First-principles data

At the HSEsol level, In6PAs5 (space group Pm) shows a computed bandgap energy of 0.4 eV.
According to LDA, D03 triiron aluminide (110) (t_film = 6.1 Å) has a DOS within ~0.2 eV of EF of 1.105 states/eV per atom, a spin polarization around the Fermi energy of -47.79 % and a maximum site-projected spin moment of 2.347 μ_B.
According to rev-vdW-DF2, a two-dimensional (2D) nanosheet of WNbSe4 (space group C2/m) (2 layers thick) has an electron work function of 5.6 eV.
At the PBE+D3(BJ) level, I replacing Se (I_Se) (site 5 of 7) in W2Ta2Se7Te (space group P3m1) (1 in every 21 substituted) shows a cell parameter a of 3.388 Å, a lattice constant c of 25.54 Å, a ⟨dNN⟩ (dopant site, 3-fold coordination) of 2.769 Å and a relative variation of the volume per atom of 0.286 %.
According to PBE, neutral Li on the Mn site (Li_Mn) in Mn2LiSe4 (space group I41/amd) (28-atom simulation cell) has a DOS within ~0.4 eV of EF of 0.398 states/eV per atom, a spin polarization around the Fermi energy of 27.37 %, a total spin moment per cell of 21.8 μ_B and a maximum site-projected spin moment of 3.375 μ_B.
According to HSE06@PBE, hafnium oxide (101) (space group P42/nmc) (t_film = 11.7 Å) has a computed lowest direct bandgap of 6.187 eV. Experimentally, bulk HfO2 (phase not stated) has a smallest direct gap of 5.9 eV.
According to MACE-MPA-0 (machine-learned potential), Ga3In2As3Sb2 (space group Cm) has a G_VRH of 23.91 GPa, a Young's modulus (Voigt–Reuss–Hill average) of 61.79 GPa, a highest phonon frequency at q = 0 for the cell used in the calculation of 227.6 1/cm and an In5As3Sb2–Ga5As3Sb2 mixing energy (Cm endmembers as reference) of 1.447 meV per atom.
According to Stillinger-Weber (force field), CdHgSTe (space group R3m) has an atomic volume of 29 Å^3/atom.